[r2SCAN] MgPdZn2 (#139): volume = 14.8 Å³ per atom
[PBEsol] Ge: germanium with 1 B, 1 C and 1 H added, and 2 Ge removed, structure 87a37b: energy from the start = -0.42 eV